Crystal, Space group, System, Functional, Remark, ΔE_sub [eV]
orthorhombic Si7C5Ge2, Imm2, "P substituting for Ge (P_Ge), on 1 of 4 sublattice sites", HSE06 hybrid DFT, -, -0.96
Sr2Cu3O5, Cmmm, "Lu substituting for Sr, 1 in 8", DFT (PBEsol), -, -1.84
Fe13Ge3, Pm-3m, "Ru substituting for Ge, 1 in 6", MACE-MPA-0 (machine-learned potential), -, 1.06
r-BN, R3m, "Si substituting for N, 1 in 32", SCAN+rVV10, -, 9.12
triclinic AuGaTe2, P1, "Si substituting for Ga (Si_Ga) (next to 1 Au and 4 Te), on 1 of 8 sublattice sites", optB88-vdW, doubtful: it includes the strain energy of another functional's geometry, 1.29
MoAl₄, "Cm, #8", "Bi-on-Al substitution (site 4 of 7), site fraction 1/24", HSE06 hybrid DFT, -, 1.17
tetragonal SrMg6Ge2, P4/mmm, "Bi substituting for Ge (Bi_Ge), on 1 of 8 sublattice sites", HSE06 hybrid DFT, -, 0.04
hawleyite (cadmium sulfide), -, "Te substituting for Cd (Te_Cd), on 1 of 16 sublattice sites", PBEsol+D3(BJ), doubtful: it includes the strain energy of another functional's geometry, 2.79
tetragonal AuO, I4_1/a, "N substituting for O (N_O), on 1 of 16 sublattice sites", HSE06 hybrid DFT, -, 2.45
Sn3Ge2SiN8, R3m, "C substituting for N (site 1 of 4), 1 in 32", r2SCAN meta-GGA, -, 3.42
orthorhombic Ba2Pt3CuGe4, C222, "Al substituting for Pt (Al_Pt) (4-fold site), on 1 of 9 sublattice sites", r2SCAN meta-GGA, -, 0.65
Hg3Zn3SeTe5, Pm, "Sb substituting for Hg (site 2 of 3), 1 in 6", DFT (PBEsol), doubtful, 1.69
W3Se2Te4, P3m1, "Sb substituting for Se (site 2 of 2), 1 in 8", DFT-LDA, doubtful: it includes the strain energy of another functional's geometry, 1.89
monoclinic Cu2HgSnS3Se, Cm, "I substituting for Se (I_Se), on 1 of 4 sublattice sites", HSE06 hybrid DFT, doubtful: it includes the strain energy of another functional's geometry, 1.30
trigonal Sc3ZrGe2C2, P3m1, "Mg substituting for Sc (Mg_Sc) (site 1 of 3), on 1 of 12 sublattice sites", r²SCAN+SOC, doubtful: it includes the strain energy of another functional's geometry, 2.11
Al8PAs6Sb, Pmm2, "Sn substituting for Sb, 1 in 4", DFT (PBEsol), doubtful, 1.49
orthorhombic OsGa2, Fddd, "Cd substituting for Ga (Cd_Ga), on 1 of 24 sublattice sites", r²SCAN+D3(BJ)+SOC, doubtful: it includes the strain energy of another functional's geometry, 2.00
rhombohedral Ga3AlN4, R3m, "C substituting for N (C_N) (site 4 of 4), on 1 of 16 sublattice sites", r2SCAN meta-GGA, -, 4.51
rhombohedral La3BiO, R-3m, "N substituting for O (N_O), on 1 of 9 sublattice sites", r2SCAN meta-GGA, -, 2.54
rhombohedral Ni6ZnAl8, R-3, "Cu substituting for Al (Cu_Al) (11-fold site), on 1 of 16 sublattice sites", DFT (PBEsol), -, 1.44
hexagonal TaW3Se6Te2, P-6m2, "Nb substituting for W (Nb_W) (next to 3 Se and 3 Te), on 1 of 9 sublattice sites", HSE06 hybrid DFT, doubtful: it includes the strain energy of another functional's geometry, -0.98
Co6BGe2, P-62m, "Zn substituting for Ge, 1 in 6", HSE06 hybrid DFT, doubtful: it includes the strain energy of another functional's geometry, -1.00
hexagonal Sc2ZnAl3, P6_3/mmc, "Cu substituting for Zn (Cu_Zn), on 1 of 6 sublattice sites", SG4, doubtful: it includes the strain energy of another functional's geometry, -0.10
MoAl5, C2/c, "Sb substituting for Mo, 1 in 6", PET-OMat-S (machine-learned potential), -, 4.05